DFT results

We ran HSE06 on a 2D form of molybdenum ditelluride and found that its CBM depth below vacuum is 3.50 eV.
We ran PBE on the CuPt-ordered AlInP₂(112̄0) surface (6.0 Å thin film) (remark: doubtful: it includes the strain energy of another functional's geometry) and found that its surface energy is 0.75 J m-2.
We ran PET-OMAD-S+D3(BJ) (machine-learned potential) on the tetragonal hafnium oxide(100) surface (5.3 Å thin film) and found that its surface energy is 2.33 J m-2.
When the PtRuO₄(100) surface (Cmmm) (12.9 Å thin film) is calculated with PBE, the average nearest-neighbor distance is 1.965 Å, the film thickness (nucleus to nucleus) is 12.22 Å and the shortest interatomic distance is 1.875 Å.
We ran PBEsol on Fe substituting for Ni in normal spinel nickel aluminate (substituted fraction x = 1/4) and found that its total spin moment ms of the cell is 10 Bohr magnetons and its largest atomic spin magnetic moment is 3.402 Bohr magnetons.
When the ZrNa₄CO₆(100) surface (C2) (9.3 Å thin film) is calculated with HSE06@PBE, the VBM depth below vacuum is 5.63 eV.
We ran PBE on lithium hydride (Fm3̄m) and found that its lattice parameter a is 4.025 Å. In experiments on LiH (Fm-3m), a = 4.083 Å (rock-salt, single crystal, 298 K, 7LiH isotopic composition, x-ray diffraction).
When the TaScC₂(112̄0) surface (R3̄m) (4.8 Å thin film) is calculated with PBEsol (remark: doubtful: it includes the strain energy of another functional's geometry), the surface energy is 3.71 J m-2.